Simulation summary

monoclinic KVP2S7 (space group C2, No. 5), at a temperature of 300 K by r²SCAN → lattice thermal conductivity κL in the a direction 0.92 W/(m·K), b-axis lattice thermal conductivity 0.52 W/(m·K), κL along c 0.25 W/(m·K)